With r2SCAN+rVV10, we obtain for an unsupported 6-cation-layer HfO2 (001) slab cleaved from the monoclinic P21/c phase (with 1 × (O replaced by NH) on each face per 26 Å² cell) (remark: not checked against measurements) a change from the bulk in the spacing between cation layers 1 and 2 (counted from the surface, mean of both faces) of 0.8 %, a change from the bulk in the spacing between cation layers 2 and 3 (counted from the surface, mean of both faces) of 1.3 % and a change from the bulk in the spacing between cation layers 3 and 4 (counted from the surface, mean of both faces) of 1.0 %.
With r2SCAN+rVV10, we obtain for a freestanding (111)-oriented ZrO2 thin film 3 cation layers thick, cut from the ferroelectric orthorhombic Pca2_1 phase (polar axis c, with 1 × (F⁻ added on the positive face and O replaced by F on the negative face) per 46 Å² cell) (remark: not checked against measurements) a change from the bulk in the spacing between cation layers 1 and 2 (counted from the polarization's positive face) of 0.3 % and a change from the bulk in the spacing between cation layers 2 and 3 (counted from the polarization's positive face) of -0.5 %.
Calculations on a free-standing brookite TiO2(100) slab with 6 cation layers (indexed on a 9.2 × 5.4 × 5.1 Å cell, with 3 HF taken up on each face per 28 Å² cell) with r2SCAN+rVV10 (remark: not checked against measurements) yield a change from the bulk in the spacing between cation layers 1 and 2 (counted from the surface, mean of both faces) of 0.6 %, a change from the bulk in the spacing between cation layers 2 and 3 (counted from the surface, mean of both faces) of 0.1 % and a change from the bulk in the spacing between cation layers 3 and 4 (counted from the surface, mean of both faces) of 0.1 %.
Calculations on an unsupported 5-cation-layer Hf0.5Zr0.5O2 (-111) slab cleaved from the monoclinic P21/c phase (Hf and Zr in alternate planes, with 2 × (O replaced by 2 F) on each face per 44 Å² cell) with r2SCAN+rVV10 (remark: not checked against measurements) yield a change from the bulk in the spacing between cation layers 1 and 2 (counted from the face with the higher vacuum level) of 0.8 %, a change from the bulk in the spacing between cation layers 2 and 3 (counted from the face with the higher vacuum level) of 0.5 %, a change from the bulk in the spacing between cation layers 3 and 4 (counted from the face with the higher vacuum level) of 0.4 % and a change from the bulk in the spacing between cation layers 4 and 5 (counted from the face with the higher vacuum level) of 0.2 %.
Calculations on a wurtzite GaN (10-10) slab model (space group P63mc, 6 cation layers, no substrate) (2×1 cell, with 3 H2O taken up on each face per 33 Å² cell) with r2SCAN+rVV10 (remark: not checked against measurements) yield a change from the bulk in the spacing between cation layers 1 and 2 (counted from the surface, mean of both faces) of 0.2 %, a change from the bulk in the spacing between cation layers 2 and 3 (counted from the surface, mean of both faces) of -0.1 % and a change from the bulk in the spacing between cation layers 3 and 4 (counted from the surface, mean of both faces) of -0.1 %.
With r2SCAN+rVV10, we obtain for an unsupported (110) thin film of fluorite-structured CeO2 (Fm-3m) with 8 cation layers (at -2% biaxial strain, bare) (remark: this method missed its lab check) a change from the bulk in the spacing between cation layers 1 and 2 (counted from the surface, mean of both faces) of -11.7 %, a change from the bulk in the spacing between cation layers 2 and 3 (counted from the surface, mean of both faces) of 5.5 %, a change from the bulk in the spacing between cation layers 3 and 4 (counted from the surface, mean of both faces) of -2.3 % and a change from the bulk in the spacing between cation layers 4 and 5 (counted from the surface, mean of both faces) of 1.7 %.
With r2SCAN+rVV10, we obtain for a free-standing (010) film of 12 cation layers cut from θ (C2/m) Al2O3 (indexed on a 11.8 × 2.9 × 5.6 Å cell, bare) (remark: this method missed its lab check) a change from the bulk in the spacing between cation layers 1 and 2 (counted from the face with the higher vacuum level) of 15.0 %, a change from the bulk in the spacing between cation layers 2 and 3 (counted from the face with the higher vacuum level) of -5.4 %, a change from the bulk in the spacing between cation layers 3 and 4 (counted from the face with the higher vacuum level) of 3.5 %, a change from the bulk in the spacing between cation layers 4 and 5 (counted from the face with the higher vacuum level) of -1.3 %, a change from the bulk in the spacing between cation layers 5 and 6 (counted from the face with the higher vacuum level) of 0.8 % and a change from the bulk in the spacing between cation layers 6 and 7 (counted from the face with the higher vacuum level) of -0.4 %.
Calculations on a free-standing (0001) film of 4 cation layers cut from hexagonal (P-3m1) La2O3 (indexed on a 3.9 × 3.9 × 6.1 Å cell, at +2% biaxial strain, bare) with r2SCAN+rVV10 (remark: this method missed its lab check) yield a change from the bulk in the spacing between cation layers 1 and 2 (counted from the surface, mean of both faces) of 0.0 % and a change from the bulk in the spacing between cation layers 2 and 3 (counted from the surface, mean of both faces) of 0.1 %.